DFT results

In2Pt, slab model of the (101) surface, thickness ≈ 11 Å / r2SCAN (remark: doubtful) / density of states within about 0.2 eV of the Fermi energy: 0.450 states/eV per atom
(10-10)-oriented PdY2As2 surface (P6_3mc), 3.7 Å slab / r2SCAN+D3(BJ) / surface energy σ: 1.56 J m⁻²
Ca3LaPd4 (P4/mmm), Y substituting for La, 1 in 4 / HSE06 / density of states within about 0.4 eV of the Fermi energy: 0.309 states/eV per atom
In8IrLa2 (Cmmm), hafnium incorporated on the lanthanum sublattice, 1 out of 6 / r2SCAN / substitutional energy: 2.05 eV